Q: What does MACE-MPA-0 (machine-learned potential) give for K2LiSb in #216?
A: The formation energy is -0.38 eV/atom.

Q: What does DFT-PBEsol give for NaGaSbH in #156 (remark: doubtful)?
A: The mean electronic dielectric constant ε∞ is 10.72 and the long-wavelength refractive index n∞ averaged over polarisation directions is 3.274.

Q: What does DFT-PBEsol give for Cd2SnSe3S in #8?
A: The formation energy is -0.46 eV/atom.

Q: What does DFT-r2SCAN give for Sr3SiO5 in #140?
A: The formation energy is -3.22 eV/atom.

Task: estimate the SevenNet-0 (machine-learned potential) result for Nb6Mn4AgPd in I4/mmm.
Answer: vt (polycrystal) 2.398 km s⁻¹ and θD^el 321.9 K

Task: estimate the optPBE-vdW result for PtNiGe2Si2 in #166 (+2.4% uniaxial strain along [0001], other dimensions held).
Answer: density of electronic states g(E) within roughly 0.2 eV on either side of the Fermi level 0.352 states/eV per atom

Q: What does HSE06+D3(BJ) give for Zr2Sn2PtS10 in P-3m1 (at 1 GPa)?
A: The atomic volume is 20.2 Å^3/atom.

Task: estimate the PET-OMAD-S (machine-learned potential) result for ordered KMgAs0.5P0.5 in #99 (1 + 1 superlattice).
Answer: Hill-averaged shear modulus GH 19.37 GPa, Young's modulus E in the Hill approximation 47.41 GPa, ω_max(Γ) of the simulation cell 316.4 cm⁻¹, isotropic Poisson ratio (VRH) 0.224, polycrystalline longitudinal sound velocity 4.635 km s⁻¹ and vt (polycrystal) 2.765 km s⁻¹